DFT results

r2SCAN+rVV10 gives a shorted metal-ferroelectric-metal structure of Pca2_1 HfO2(001) with Al(111) as top and bottom electrodes (8 cation planes thick, fcc Al strained to fit the film, abrupt single-domain model, polarization counted from cubic fluorite, at the interface that the polarization points away from) (remark: not checked against measurements; the electrode is strained by up to 7.3%) an areal density of contacts from the film's O to the electrode's Al of 7.6 per nm², a shortest length of contacts from the film's O to the electrode's Al of 1.79 Å, a mean length of contacts from the film's O to the electrode's Al of 1.79 Å, an areal density of contacts from the film's Hf to the electrode's Al of 22.9 per nm², a shortest length of contacts from the film's Hf to the electrode's Al of 3.43 Å and a mean length of contacts from the film's Hf to the electrode's Al of 3.48 Å.
r2SCAN+rVV10 gives a shorted PbTiO3-based FeCAP (P4mm phase, (001) orientation) with Al(001) electrodes (17 cation planes thick, ending in TiO2, fcc Al strained to fit the film, abrupt single-domain model, at the interface that the polarization points toward) (remark: not checked against measurements) an areal density of contacts from the film's O to the electrode's Al of 13.3 per nm², a shortest length of contacts from the film's O to the electrode's Al of 2.06 Å, a mean length of contacts from the film's O to the electrode's Al of 2.06 Å, an areal density of contacts from the film's Ti to the electrode's Al of 26.6 per nm², a shortest length of contacts from the film's Ti to the electrode's Al of 2.77 Å and a mean length of contacts from the film's Ti to the electrode's Al of 2.77 Å.